Computed values

1. hexagonal lanthana [P-3m1, no. 164], hydrogen-hafnium pair (Hᵢ–Hf_La), charge -1, spin 1/2, about Cs symmetry, nucleus: O with 4 La at 2.32 to 2.41 Å, 2.41 Å from the atom with the most spin, mean of 2 alike: PBEsol on HSE06 geometries (remark: a lower, rearranged state exists; the cell is far too small for this state) isotropic ¹⁷O hyperfine constant A_iso -0.31 MHz, electron–nuclear dipolar coupling constant T for ¹⁷O (A∥ = A_iso + 2T) -3.31 MHz, ¹⁷O quadrupolar coupling constant C_Q 0.84 MHz, Voronoi atomic spin population ρ 0.068 electrons
2. cubic platinum dialuminide (PtAl₂) [Fm-3m, no. 225], hafnium diffusing by the vacancy mechanism, on Al's site, paired with a vacancy of Al: PBEsol on r2SCAN geometries (remark: not checked against measurements) solute–vacancy binding energy (positive = attractive) 0.19 eV
3. gas-phase ion-pair formation e⁻ + Se(tBu)2 → Se(tBu)⁻ + tBu⁺ + e⁻: B2GP-PLYP-D3(BJ)//ωB97X-D3(BJ) (remark: not checked against measurements) minimum energy thermochemically required for the reaction at 0 K 7.21 eV
4. aluminium fluoride (AlF₃), Al primary knock-on atom (PKA), α-AlF3 structure, bonded to 6 F, 176-atom cell at 0 K, kicked along [0.3 0.7 -1 0.59], 9° from pointing at a bonded neighbour, on a line that passes 0.3 Å from the F atom 1.8 Å ahead: r2SCAN molecular dynamics (remark: not checked against measurements) stored energy of the relaxed damage for a recoil energy of 67.5 eV 5.46 eV
5. bare, unpassivated (-111) surface of the monoclinic polymorph of ZrO₂, F atom (bonded to C, and to Zr of the surface; one of 2 alike) of intact adsorbed octafluorocyclobutane, coverage 0.75 per nm²: r2SCAN+rVV10 internuclear distance of the fluorine-carbon bond 1.35 angstrom, adsorbate–surface F–Zr bond length 2.68 angstrom, height above the topmost non-hydrogen atom of the adsorbate-free surface 1.6 angstrom
6. gas-phase dissociative ionization e⁻ + TaCl3(OEt) → TaCl2(OEt) + Cl⁺ + 2 e⁻: CCSD(T)//ωB97X-D3(BJ) (remark: not checked against measurements) minimum energy thermochemically required for the reaction at 0 K 17.03 eV
7. bare Pt(111), surface Pt atom (bonded to 9 Pt, and to Al of the adsorbate; 0.1 Å above the adsorbate-free surface's top heavy atom; one of 2 alike) beside the adsorbed product of the step AlMe2(OiPr) → AlMe(OiPr)* + Me*, coverage 0.94 per nm²: r2SCAN+rVV10 (remark: the program warned about the relaxation's electronic state; the product may have lower forms) length of the shortest platinum–platinum bond 2.75 angstrom, max. Pt-Pt bond distance 2.84 angstrom, d(Pt–Al_ads) 2.47 angstrom
8. bare (110)-oriented tungsten surface, W atom (bonded to 6 F) of intact adsorbed WF6, coverage 0.88 per nm²: PBEsol ΔSCF on r2SCAN+rVV10 geometries (remark: not checked against measurements; at best metastable, as a reacted form is lower; less sure for a transition metal in a compound) shift in W 4f7/2 core ionisation energy (binding energy plus adsorbate-free surface work function) relative to tungsten attached to 6 F in WF₆ gas -6.33 eV
9. hydrogen-terminated 4H-SiC(0001) with one Si-H bond per top-layer Si atom, etch step (*C)2SiF2 + HF(g) + H2O(g) → (*C)SiF3 + *CH + H2O(g) (HF breaking the Si-C back bond, with H2O as the proton's relay; once the site has reacted with 1 HF), 0.98 nm² cell: HSE06-D3(BJ)//r2SCAN+rVV10 (remark: on the hexagonally stacked one of this polytype's two terraces; other bonds change too) computed E_LUMO − E_HOMO of the reacted thin slab (surface states counted, any gas product removed) 3.43 eV, highest occupied energy level of the slab relative to vacuum after the reaction step and removal of any gaseous product -6.86 eV, E_LUMO − E_vac of the slab (after the step, any gaseous product desorbed) -3.43 eV
10. NiSi₂(001)/Pca2_1-ZrO₂(001)/NiSi₂(001) junction in short circuit with Ni termination of both electrodes, 8 cation planes thick, fluorite-type NiSi2 strained to fit the film, abrupt single-domain model, polarization counted from cubic fluorite: PBEsol in Quantum ESPRESSO on r2SCAN+rVV10 geometries (remark: the same calculation in HSE06 missed its lab check; the electrode is strained by up to 5.8%) electron SBH at the interface on the head side of the polarization vector 2.48 eV, depth of the valence-band maximum below the electrode Fermi level (P toward the interface) 1.34 eV
11. amorphous In-Ga-Zn oxide (In:Ga:Zn = 1:1:4), O atom (bonded to 1 In and 3 Zn; 4.00 Å from the defect) at interstitial H (charge -1; as H on metal; nearest metals Zn at 1.7 Å, In at 2.0 Å, Zn at 2.8 Å, In at 3.3 Å and Zn at 3.4 Å): r2SCAN meta-GGA (remark: not checked against measurements; a learned potential made the glass; usually not the lowest form at this charge; without the cell's charged background, about 0.2 eV higher per unit of positive charge; with the core hole its sign may differ) O 1s binding energy shift in the initial-state approximation, relative to the O mean in the pristine film -0.14 eV, O 1s BE shift (initial state only, same atom, defective minus pristine) -0.12 eV
12. thermal ALD of NiAl on Al/Ni-terminated NiAl(110) from Ni(iPr-amd)2, then Al(CH3)3, doses: 10 Pa for 2 s then 100 Pa for 10 s, with 5 s purges, iPr-amd: N,N'-diisopropylacetamidinate: a mean-field microkinetic model on RPBE//rev-vdW-DF2 (worse than guessing on published processes) (remark: this model missed its lab check; the precursor already loosens a ligand as it lands; the model has no sink for the precursor's carbon, so any that stays limits growth; no growth of NiAl; that may be false, as this functional puts deposition too far uphill) net Al atom uptake per ALD cycle at 100 °C 0.00 atoms/nm², net Ni atom uptake per ALD cycle at 100 °C 0.00 atoms/nm²